Computed values

With r²SCAN+rVV10, we obtain for a free-standing (001) film of 8 cation layers cut from tetragonal (P42/nmc) HfO2 (indexed on a 3.6 × 3.6 × 5.2 Å cell, with 2 × (O replaced by 2 F) on each face per 25 Å² cell) (remark: not checked against measurements; the film left that phase as it relaxed, and what it became depends on the search) an expansion (+) or contraction (−) of the 1–2 cation layer spacing relative to bulk (numbering starts at the outermost layer, both faces averaged) of -1.2 %, an expansion (+) or contraction (−) of the 2–3 cation layer spacing relative to bulk (numbering starts at the outermost layer, both faces averaged) of -2.0 %, an expansion (+) or contraction (−) of the 3–4 cation layer spacing relative to bulk (numbering starts at the outermost layer, both faces averaged) of -1.8 % and an expansion (+) or contraction (−) of the 4–5 cation layer spacing relative to bulk (numbering starts at the outermost layer, both faces averaged) of -1.9 %.
Calculations on a free-standing (100) film of 6 cation layers cut from monoclinic (P21/c) Hf0.5Zr0.5O2 (Hf and Zr in alternate planes, at -3% biaxial strain, bare) with r²SCAN+rVV10 (remark: this method missed its lab check) yield an expansion (+) or contraction (−) of the 1–2 cation layer spacing relative to bulk (numbering starts at the outermost layer, both faces averaged) of -1.5 %, an expansion (+) or contraction (−) of the 2–3 cation layer spacing relative to bulk (numbering starts at the outermost layer, both faces averaged) of 0.4 % and an expansion (+) or contraction (−) of the 3–4 cation layer spacing relative to bulk (numbering starts at the outermost layer, both faces averaged) of -0.2 %.
Calculations on a substrate-free ZrO₂ film with a thickness of 6 cation layers, cut parallel to the (010) plane of the polar Pca21 crystal (clean (2×1) slab, [001] polar axis) with r²SCAN+rVV10 (remark: this method missed its lab check) yield an expansion (+) or contraction (−) of the 1–2 cation layer spacing relative to bulk (numbering starts at the outermost layer, both faces averaged) of 3.8 %, an expansion (+) or contraction (−) of the 2–3 cation layer spacing relative to bulk (numbering starts at the outermost layer, both faces averaged) of -0.7 % and an expansion (+) or contraction (−) of the 3–4 cation layer spacing relative to bulk (numbering starts at the outermost layer, both faces averaged) of 0.5 %.